DFT results

Task: estimate the r²SCAN result for In2Ti2O7 [C2/m].
Answer: highest polar longitudinal frequency 979 cm-1

Task: estimate the r²SCAN result for Cd2B2O5 [P-1].
Answer: highest polar longitudinal frequency 1492 cm-1

Q: What does r2SCAN+U and HSE06 give for Mg4Mo2O9 [C2/c]?
A: The highest polar longitudinal frequency is 843 cm-1.

Task: estimate the r2SCAN and HSE06 result for Cu(HSeO3)2 [P21/c].
Answer: highest polar longitudinal frequency 3160 cm-1

Q: What does r2SCAN+U and HSE06 give for CaFeF6 [P-1]?
A: The highest polar longitudinal frequency is 721 cm-1.

Task: estimate the r2SCAN and r2SCAN+rVV10 result for Ag2MgSnSe4 [I-42m].
Answer: highest polar longitudinal frequency 296 cm-1

Task: estimate the r2SCAN and HSE06 result for Sr2NiN2 [I4/mmm].
Answer: highest polar longitudinal frequency 836 cm-1

Task: estimate the r²SCAN result for strontianite (SrCO3).
Answer: highest polar longitudinal frequency 1568 cm-1

Q: What does r2SCAN and PBEsol+U give for Nb4O5 [P42/nmc]?
A: The highest polar longitudinal frequency is 697 cm-1.

Task: estimate the PBEsol+U result for pyrochlore Hg2Mn2SF6 (remark: has imaginary modes).
Answer: highest polar longitudinal frequency 393 cm-1

Q: What does r2SCAN and r2SCAN+rVV10 give for CaBi2O4 [C2/m]?
A: The highest polar longitudinal frequency is 575 cm-1.

Q: What does r²SCAN give for CsLiN2H4S2O6 [P-1]?
A: The highest polar longitudinal frequency is 3483 cm-1.

Task: estimate the r2SCAN and r2SCAN+rVV10 result for Cs2UO2Br4 [P21/c].
Answer: highest polar longitudinal frequency 933 cm-1

Task: estimate the r2SCAN+U and HSE06 result for Sr6Ni5O15 [R32].
Answer: highest polar longitudinal frequency 697 cm-1

Task: estimate the r2SCAN+U and HSE06 result for CrV(PO4)2F2 [P-1].
Answer: highest polar longitudinal frequency 1243 cm-1

Task: estimate the r²SCAN result for Tl2TiGe3O9 [P63/m].
Answer: highest polar longitudinal frequency 892 cm-1